First-principles data

crystal  system  theory  remark  result
methylated amorphous SiO₂ with 2.8 Si-CH₃/nm² and 1.4 OH/nm² (model of SiOCH)  bis(ethylcyclopentadienyl)ruthenium adsorbed on a full inhibitor layer of benzoic acid (bound by PhCOOH + OH* → C7H5O2* + H2O; 0.7 per nm²), 1.45 nm² of surface per supercell  transition-state theory on rev-vdW-DF2//r2SCAN+rVV10  not checked against measurements; one patch of a glass that a learned potential made; the slab may have a lower form; with estimated vibrations  Arrhenius Ea for molecular desorption at 250 °C 0.64 eV; common logarithm of k_des in s⁻¹ for the molecularly adsorbed species leaving intact at 150 °C 10.6; common logarithm of k_des in s⁻¹ for the molecularly adsorbed species leaving intact at 250 °C 12.1; common logarithm of k_des in s⁻¹ for the molecularly adsorbed species leaving intact at 350 °C 13.1
amorphous Si₃N₄ surface with 4.3 NH₂ nm⁻² and 4.3 NH nm⁻²  SiH2I2 adsorbed, 1.16 nm² of surface per supercell  transition-state theory on HSE06-D3(BJ)//r2SCAN+rVV10  not checked against measurements; one patch of a glass that a learned potential made; the adsorbed molecule has a nearly broken bond; the slab has a lower form  Arrhenius Ea for molecular desorption at 250 °C 1.21 eV; common logarithm of k_des in s⁻¹ for the molecularly adsorbed species leaving intact at 150 °C 3.3; common logarithm of k_des in s⁻¹ for the molecularly adsorbed species leaving intact at 250 °C 6.0; common logarithm of k_des in s⁻¹ for the molecularly adsorbed species leaving intact at 350 °C 7.9; common logarithm of k_des in s⁻¹ for the molecularly adsorbed species leaving intact at 450 °C 9.2
bare Ru(0001) slab  tetrakis(ethylmethylamido)hafnium adsorbed on a full inhibitor layer of aniline (bound by aniline → C6H6N* + ½ H2; 1.9 per nm²), less one molecule per cell,, 1.57 nm² of surface per supercell  transition-state theory on r2SCAN+rVV10  not checked against measurements; with estimated vibrations  Arrhenius Ea for molecular desorption at 250 °C 3.24 eV; log10 of the attempt frequency for molecular desorption in s⁻¹ at 250 °C 23.8; common logarithm of k_des in s⁻¹ for the molecularly adsorbed species leaving intact at 150 °C -14.8; common logarithm of k_des in s⁻¹ for the molecularly adsorbed species leaving intact at 250 °C -7.4; common logarithm of k_des in s⁻¹ for the molecularly adsorbed species leaving intact at 350 °C -2.4
bare W(110) slab  MoCl5 adsorbed on a full inhibitor layer of 1,3-dimethylimidazol-2-ylidene (bound by IMe → C5H7N2* + ½ H2; 3.4 per nm²), less one molecule per cell,, 1.48 nm² of surface per supercell  transition-state theory on optB88-vdW//r2SCAN+rVV10  not checked against measurements; with estimated vibrations  Arrhenius Ea for molecular desorption at 400 °C 3.91 eV; common logarithm of k_des in s⁻¹ for the molecularly adsorbed species leaving intact at 250 °C -19.0; common logarithm of k_des in s⁻¹ for the molecularly adsorbed species leaving intact at 400 °C -10.6; common logarithm of k_des in s⁻¹ for the molecularly adsorbed species leaving intact at 550 °C -5.2
non-crystalline Al₂O₃ with 7.2 surface OH groups per square nanometer  MoCl5 adsorbed on a full inhibitor layer of HCOOH (bound by HCOOH + OH* → CHO2* + H2O; 4.5 per nm²), 1.11 nm² of surface per supercell  transition-state theory on optB88-vdW//r2SCAN+rVV10  not checked against measurements; one patch of a glass that a learned potential made; the slab has a lower form; with estimated vibrations  Arrhenius Ea for molecular desorption at 400 °C 1.43 eV; common logarithm of k_des in s⁻¹ for the molecularly adsorbed species leaving intact at 250 °C 4.7; common logarithm of k_des in s⁻¹ for the molecularly adsorbed species leaving intact at 400 °C 7.8; common logarithm of k_des in s⁻¹ for the molecularly adsorbed species leaving intact at 550 °C 9.7
non-crystalline HfO₂ with 6.7 surface OH groups per square nanometer  tricarbonyl(trimethylenemethane)ruthenium adsorbed on a full inhibitor layer of butylphosphonic acid (bound by BuPO3H2 + OH* → PC4H10O3* + H2O; 3.3 per nm²), less one molecule per cell,, 1.19 nm² of surface per supercell  transition-state theory on r2SCAN+rVV10  not checked against measurements; one patch of a glass that a learned potential made; with estimated vibrations  Arrhenius Ea for molecular desorption at 250 °C 0.77 eV; log10 of the attempt frequency for molecular desorption in s⁻¹ at 250 °C 17.6; common logarithm of k_des in s⁻¹ for the molecularly adsorbed species leaving intact at 150 °C 8.4; common logarithm of k_des in s⁻¹ for the molecularly adsorbed species leaving intact at 250 °C 10.1; common logarithm of k_des in s⁻¹ for the molecularly adsorbed species leaving intact at 350 °C 11.3
bare Cu(111) slab  bis(ethylcyclopentadienyl)ruthenium adsorbed on a full inhibitor layer of pyridine (bound by pyridine → C5H4N* + ½ H2; 4.7 per nm²), less one molecule per cell,, 1.48 nm² of surface per supercell  transition-state theory on r2SCAN+rVV10  not checked against measurements; with estimated vibrations  Arrhenius Ea for molecular desorption at 250 °C 0.79 eV; log10 of the attempt frequency for molecular desorption in s⁻¹ at 250 °C 18.2; common logarithm of k_des in s⁻¹ for the molecularly adsorbed species leaving intact at 150 °C 8.9; common logarithm of k_des in s⁻¹ for the molecularly adsorbed species leaving intact at 250 °C 10.7; common logarithm of k_des in s⁻¹ for the molecularly adsorbed species leaving intact at 350 °C 11.9
bare Mo(110) slab  MoCl5 adsorbed on a full inhibitor layer of acetic acid (bound by AcOH → C2H3O* + O* + ½ H2; 3.9 per nm²), less one molecule per cell,, 1.54 nm² of surface per supercell  transition-state theory on rev-vdW-DF2//r2SCAN+rVV10  not checked against measurements; with estimated vibrations  Arrhenius Ea for molecular desorption at 400 °C 2.96 eV; common logarithm of k_des in s⁻¹ for the molecularly adsorbed species leaving intact at 250 °C -10.5; common logarithm of k_des in s⁻¹ for the molecularly adsorbed species leaving intact at 400 °C -4.1; common logarithm of k_des in s⁻¹ for the molecularly adsorbed species leaving intact at 550 °C -0.1